Simulation summary

Calculations on an O atom (bonded to 2 Ga and 1 Zn; 2.50 Å from the defect) at an O vacancy holding one H (charge -1; as H on metal; the missing O was bonded to 1 In, 2 Ga and 1 Zn; nearest metals Zn at 1.6 Å, In at 2.0 Å, Ga at 2.3 Å, In at 3.2 Å and Ga at 3.4 Å) in low-density a-InGaZnO4 model with ρ = 5.24 g·cm⁻³ with LAK on r2SCAN geometries (remark: such values missed their lab check; a learned potential made the glass; it may ionize in a larger cell; metals trap two of the electrons, and in HSE06 such forms are almost never as stable as charge +1) yield a quadrupole coupling C_Q of ¹⁷O of 5.57 MHz. Calculations on wurtzite AlN doped with 16.7% Y on the cation sites, with the dopants aligned in continuous columns along the c axis (fully relaxed Al40Y8N48 supercell) with r2SCAN+rVV10 (remark: this method missed its lab check) yield an electromechanical coupling kt² of 8.3 %. Calculations on an O vacancy near the interface of amorphous Al2O3 on amorphous SiO2 (0.1 Å into the amorphous SiO2 from interface 2, at a site bonded to 1 Al + 1 Si) with HISS (remark: one site in one model; shallow levels aren't counted; a nearby site is lower; a lower state of another sort isn't counted; includes a wider rearrangement of the stack) yield a stable charge with the Fermi level at the VBM of amorphous Al2O3 of 2 e and a stable charge with the Fermi level at the CBM of amorphous Al2O3 of 0.00 e. With r2SCAN, we obtain for an ordered alloy with Si on 1 of 8 Ge sites in Ge in Fd-3m (neutral Ge7Si cell of symmetry P-43m, in tension along [111], other stresses relaxed) a shortest Ge-Si distance (among the unstrained crystal's neighbours, at the highest stress) of 2.45 Å, a longest Ge-Si distance (among the unstrained crystal's neighbours, at the highest stress) of 2.81 Å, a shortest Ge-Ge distance (among the unstrained crystal's neighbours, at the highest stress) of 2.49 Å and a longest Ge-Ge distance (among the unstrained crystal's neighbours, at the highest stress) of 2.85 Å. Calculations on Ga on Ru's site in B2 RuAl in Pm-3m with PBEsol (remark: not checked against measurements) yield an isotropic principal value of the elastic dipole (positive if it expands the crystal) of 3.9 eV. With r2SCAN, we obtain for a Ti interstitial (Ti_i) in CuAu-ordered Ga0.5Al0.5As (chemically ordered alloy) (remark: the spin is unsure; a lower state may be missing) a unpaired electrons (charge +2) of 2, a unpaired electrons (charge +1) of 3, a local moment on the Ti atom (charge +2, in its PAW sphere) of 1.43 μB and a local moment on the Ti atom (charge +1, in its PAW sphere) of 1.79 μB. With CCSD(T)//ωB97X-D3(BJ), we obtain for gaseous Ti(OEt) (name: ethoxotitanium) (remark: not checked against measurements; a ground state's spin is unsure) a vertical ionization energy of 6.15 eV, an adiabatic ionization energy of 5.92 eV, a vertical electron affinity of 0.83 eV and an adiabatic electron affinity of 0.90 eV. With r2SCAN+rVV10//rev-vdW-DF2, we obtain for ethylcyclopentadienyl dissociation to cyclo[C(CHCH3)CHCHCHCH] + H (all species adsorbed on Ir(211)) (remark: the same calculation in rev-vdW-DF2 missed its lab check; the barrier may be too low, as DFT didn't follow the whole path) an activation barrier from the adsorbed reactant of 0.42 eV. With HSE06 on r2SCAN+rVV10 geometries, we obtain for polar orthorhombic (Pca21) HfO2 with Be on 6.25% of the cation sites and compensating vacancies on 3.12% of the O sites (fully relaxed at zero stress, one Hf30Be2O62 special quasirandom structure, uniform switching path that exchanges the polar and spacer layers) (remark: not checked against measurements; may be too low, as this method's own top may lie elsewhere; another path to the same state is lower) a switching barrier of 34.7 meV per formula unit. With r2SCAN+rVV10, we obtain for the etch step F2(g) → F (on a further Ge) + F (on its neighbour Si and the site's own Ge), with the surface's Si-Ge (the named bond) parted (the first reaction of F2 near the Ge-Si back bond of (*Si)2(*SiF)GeF) on F-terminated Si0.5Ge0.5(100)-(2×1) surface with one F per dimer atom (at a site where one Si atom starts bonded to Si at 2.35, Ge at 2.39, Ge at 2.40, Ge at 2.40 Å, 1.22 nm² cell) (remark: one random arrangement of the alloy) a F-F distance at the transition state (a bond that the reaction breaks) of 1.44 Å and a lower bound on the transition state's imaginary frequency of 137 cm-1. Calculations on hexagonal CuSb3Zr5 in P6_3/mcm, no. 193 (cell and coordinates from the r²SCAN meta-GGA) with r2SCAN + Boltzmann transport with a constant mean free path (remark: this method missed its lab check; so anisotropic that a polycrystal's value can lie far from the mean) yield an ordinary weak-field Hall coefficient at 295 K (negative if electron-like) (field along a) of 3.73 ×10⁻¹⁰ m³/C, an ordinary weak-field Hall coefficient at 295 K (negative if electron-like) (field along c) of -21.3 ×10⁻¹⁰ m³/C and an ordinary weak-field Hall coefficient at 295 K (negative if electron-like) (averaged over directions) of -4.61 ×10⁻¹⁰ m³/C. Calculations on hydrolysis of the Ga–As bond in the GaAs cluster model Ga(OH)2(H2O)-AsH2 by H2O in aqueous solution (pure-water hydrolysis, 3 explicit water molecules added) with LC-ωPBE-D3(BJ)/SMD//B3LYP-D4 (remark: this method missed its lab check; rough, as its top isn't a saddle; the metal has fewer neighbors than in many solids, so may react far more easily than its film; the metal may hold too few waters; ωB97M-V's barriers on metals are below measured ones) yield a Gibbs energy barrier at 25 °C (largest rise from the reactants or any minimum reached first) of 89.6 kJ/mol and a log10 of the Eyring rate per bond in s⁻¹ (25 °C, in pure water) of -2.9. Calculations on an O interstitial (O_i) in beta-silicon nitride (charge -1, spin 1/2, about Cs symmetry, nucleus: N with 3 Si at 1.74 to 1.75 Å, 2.5 Å from the atom with the most spin) with HSE06 (remark: this charge is never the stable one) yield an isotropic ¹⁴N hyperfine coupling a of 6.20 MHz, an axial ¹⁴N hyperfine coupling b (A∥ = a + 2b) of 3.69 MHz, a quadrupole coupling eQVzz/h of ¹⁴N of -2.36 MHz, a field-gradient asymmetry η of 0.10, a net spin on the atom (in its Voronoi cell) of 0.060 electrons and a net s spin on the atom (in its PAW sphere) of 0.003 electrons. Calculations on Cu on Nb's site in Nb4N3 in I4/mmm (the lowest of the inequivalent sites) with r2SCAN (remark: not checked against measurements) yield a solution energy (against bulk Cu and bulk Nb) of 2.38 eV. With PW6B95-D3(BJ)//ωB97X-D3(BJ), we obtain for the gas-phase reaction SiCl(CH3)3 + cyclo[NHSiH2NHSiH2] → Si(CH3)3(NHSiH2NHSiH2Cl) (second reactant: a molecular model of a silazane ring of two Si; surface modeled: silicon nitride) (remark: not checked against measurements; a structure keeps a stray imaginary mode) a reaction enthalpy at 298 K of -88.1 kJ/mol. Calculations on gas-phase fragmentation of the SiF(NCO)⁻ anion to SiF⁻ and neutral NCO with ωB97M-V//ωB97X-D3(BJ) (remark: not checked against measurements) yield a dissociation energy at 0 K of 4.91 eV. Calculations on a La-on-Li substitution (LaLi) in ferroelectric lithium niobate with DD-RSH-CAM (remark: the carriers may be the host's own; a charge may not be stable) yield a zero phonon line (electron capture at charge +3) of 4.63 eV, a relaxation energy (electron capture at charge +3) of 1.79 eV, a mean phonon energy (electron capture at charge +3) of 56 meV, a lower bound on the Huang Rhys factor (electron capture at charge +3) of 32.0, a classical barrier to nonradiative capture (electron capture at charge +3) of 1.12 eV and an emission peak if radiative (electron capture at charge +3) of 2.84 eV. With HSE06 (partly with r2SCAN force constants) + T-matrix and Boltzmann transport, we obtain for a Cr-on-B substitution (CrB) in cubic boron arsenide in F-43m, no. 216 (defect conc. 1E20/cm3, q = +1, 2 unpaired e⁻, excl. free-carrier scattering) (remark: the same calculation in r2SCAN missed its lab check on dopants that give free carriers; leaves out scattering by the defect's spin or reorientation; from a small supercell, whose images affect the defect strongly) a lattice thermal conductivity at 200 K of 159 W/(m K), a lattice thermal conductivity at 400 K of 107 W/(m K) and a lattice thermal conductivity at 600 K of 88.0 W/(m K). With ωB97X-D3(BJ), we obtain for gaseous Sc(OH)2⁺ (singlet, cation of: dihydroxoscandium) a Hirshfeld charge on the Sc atom of 1.29 e and a Hirshfeld charge on each hydroxo ligand of -0.14 e. With r2SCAN-D4/SMD//B3LYP-D4, we obtain for HF-induced Si–C bond scission in Si(OH)3–CH3 (low-k OSG cluster model) in water (plus 3 explicit H2O, etchant conc. 1 M, proceeding associatively on a path other than the lowest found) (remark: this method missed its lab check) a Gibbs energy barrier at 25 °C (largest rise from the reactants or any minimum reached first) of 152.7 kJ/mol. With LAK on r2SCAN geometries, we obtain for an O atom (bonded to 2 In and 1 Zn; 3.42 Å from the defect) at interstitial H (charge +1; as a hydroxyl; nearest metals Zn at 2.4 Å, Zn at 2.5 Å, In at 2.5 Å, Zn at 2.5 Å and Ga at 2.6 Å) in non-crystalline In–Ga–Zn oxide with [In]:[Ga]:[Zn] = 5:1:6 (remark: such values missed their lab check; a learned potential made the glass) a quadrupole coupling C_Q of ¹⁷O of 3.91 MHz. With scalar-relativistic r2SCAN, we obtain for an isolated pair of neutral C and Au atoms (lowest electronic state found, spin-unrestricted) a net number of unpaired spins (0.2 Å apart) of 1, a net number of unpaired spins (0.25 Å apart) of 1, a net number of unpaired spins (0.3 Å apart) of 1, a net number of unpaired spins (0.35 Å apart) of 1, a net number of unpaired spins (0.4 Å apart) of 1 and a net number of unpaired spins (0.45 Å apart) of 1. Calculations on the reaction O-H* + HfCl4 → O-HfCl3* + HCl at a full inhibitor layer of trimethoxy(propyl)silane (bound by Si(nPr)(OMe)3 + H* → SiC5H13O2* + CH4O; 2.3 per nm²) on hydroxylated monoclinic ZrO2(-111), with 4.5 bridging OH per nm² (1.33 nm² cell) with optB88-vdW//r2SCAN+rVV10 (remark: not checked against measurements; other bonds change too) yield a transition-state energy (relative to the separated reactants) of 0.70 eV, an activation barrier (from the adsorbed state) of 1.15 eV, a shift of the transition-state energy by the inhibitor (inhibited less uninhibited surface, each at its best site) of 2.81 eV, a reaction energy (from the separated reactants to the adsorbed products) of 0.71 eV and a reaction energy (from the separated reactants to the separated products) of -0.01 eV. Calculations on the 15 non-hydroxyl O atoms (those within 4 Å of the defect) at interstitial H (charge -1; as a hydroxyl; nearest metals Zn at 2.3 Å, Ga at 2.4 Å, Ga at 2.4 Å, In at 2.8 Å and In at 2.9 Å) in non-crystalline In–Ga–Zn oxide with [In]:[Ga]:[Zn] = 2:2:1 with r2SCAN (remark: not checked against measurements; a learned potential made the glass; it may ionize in a larger cell; metals trap two of the electrons, and in HSE06 such forms are almost never as stable as charge +1; without the cell's charged background, about 0.2 eV higher per unit of positive charge) yield a mean initial-state O 1s binding-energy shift (relative to the same atoms without the defect) of -0.25 eV.